harmonic transition-state theory on RPBE//rev-vdW-DF2 predicts that the reaction Ru(cyclo[C(C(CH3)2)CHCHC(CH3)CHCH])(tmm)* → Ru(tmm)* + cyclo[C(C(CH3)2)CHCHC(CH3)CHCH]* on Ru(0001) (tmm: trimethylenemethane) (remark: an adsorbate's ring lies on the surface, and has nearly left its metal) has a log10 of the forward rate constant in s⁻¹ at 200 °C of 1.4, a log10 of the forward rate constant in s⁻¹ at 300 °C of 3.3 and a log10 of the forward rate constant in s⁻¹ at 400 °C of 4.6. harmonic transition-state theory on RPBE//rev-vdW-DF2 gives the reaction Rh(CH2CHCHCH2)(Cp)* → Rh(Cp)* + CH2CHCHCH2* on Rh(111) precovered with 12.7 H per nm² (1.57 nm² cell) (remark: an adsorbate's ring lies on the surface, and has nearly left its metal; an adsorbed state may be short-lived; no saddle was found on the path; may be too fast, as any rise to the separated fragments isn't counted; the reactant is unbound in this method, so this means little) a log10 of the forward rate constant in s⁻¹ at 200 °C of 3.9, a log10 of the forward rate constant in s⁻¹ at 300 °C of 6.2 and a log10 of the forward rate constant in s⁻¹ at 400 °C of 7.8. harmonic transition-state theory on optB88-vdW//rev-vdW-DF2 predicts that CF$_{3}$C(O)CC(CF)O* → CC(O)CC(CF$_{3}$)O* + F* on Al/Cu-terminated θ-CuAl$_{2}$(101) (remark: the same calculation in rev-vdW-DF2 missed its lab check on barriers) has a log10 of the forward rate constant in s⁻¹ at 200 °C of 10.6, a log10 of the forward rate constant in s⁻¹ at 300 °C of 11.1, a log10 of the forward rate constant in s⁻¹ at 400 °C of 11.4 and a log10 of the reverse rate constant in s⁻¹ at 300 °C, per site at unit coverages of -8.7. harmonic transition-state theory on RPBE//rev-vdW-DF2 predicts that the Ta(CH$_{3}$O)(NH$_{2}$)*-to-Ta(CH$_{3}$OH)(NH)* step on an ε-TaN(10$\bar{1}$1) slab terminated by N atoms has a log10 of the forward rate constant in s⁻¹ at 200 °C of -6.6, a log10 of the forward rate constant in s⁻¹ at 300 °C of -3.3, a log10 of the forward rate constant in s⁻¹ at 400 °C of -1.0 and a log10(k_−1/s⁻¹), reverse step, T = 300 °C of 8.9. harmonic transition-state theory on optB88-vdW//rev-vdW-DF2 gives the reaction Cu(Cp)* → Cu* + (Cp)* on Al/Cu-terminated η2-CuAl(001) (axes b < c < a) (remark: the same calculation in rev-vdW-DF2 missed its lab check on barriers) a log10 of the forward rate constant in s⁻¹ at 200 °C of 8.6, a log10 of the forward rate constant in s⁻¹ at 300 °C of 9.2, a log10 of the forward rate constant in s⁻¹ at 400 °C of 9.6 and a log10 of the reverse rate constant in s⁻¹ at 300 °C, per site at unit coverages of 9.0. harmonic transition-state theory on rev-vdW-DF2 gives the reaction Ni(CH2CHCH2)(Cp)* → Ni(Cp)* + CH2CHCH2* on Ni-terminated δ-Ni2Si(100) (axes b < a < c) precovered with 2.9 N(CH3)2 per nm² (1.05 nm² cell) (remark: this method missed its lab check on clean surfaces' barriers; the layer rearranges into a higher form than its reference, and a lower one may exist; an adsorbate's ring lies on the surface, and has nearly left its metal; the surface itself rearranges; may be too fast, as any rise to the separated fragments isn't counted) a log10 of the forward rate constant in s⁻¹ at 200 °C of 5.7, a log10 of the forward rate constant in s⁻¹ at 300 °C of 7.1 and a log10 of the forward rate constant in s⁻¹ at 400 °C of 8.1. harmonic transition-state theory on rev-vdW-DF2 predicts that the reaction Co(acac)3* → Co(acac)2* + acac* on Si-terminated CoSi2(111) precovered with 4.0 Si per nm² (1.49 nm² cell, acac: acetylacetonate) (remark: this method missed its lab check on clean surfaces' barriers; DFT didn't follow the whole path) has a log10 of the forward rate constant in s⁻¹ at 200 °C of 10.0, a log10 of the forward rate constant in s⁻¹ at 300 °C of 10.4, a log10 of the forward rate constant in s⁻¹ at 400 °C of 10.6 and a log₁₀ of the surface reaction probability per collision from the gas phase at 300 °C of 0.0. harmonic transition-state theory on optB88-vdW//rev-vdW-DF2 predicts that the reaction Ru(acac)2(CO)2* → Ru(acac)2(CO)* + CO* on Al-terminated RuAl(100) precovered with 11.2 H per nm² (1.61 nm² cell, acac: acetylacetonate) (remark: the same calculation in rev-vdW-DF2 missed its lab check on clean surfaces' barriers; may be too fast, as any rise to the separated fragments isn't counted) has a log10 of the forward rate constant in s⁻¹ at 200 °C of 2.9, a log10 of the forward rate constant in s⁻¹ at 300 °C of 4.8 and a log10 of the forward rate constant in s⁻¹ at 400 °C of 6.1.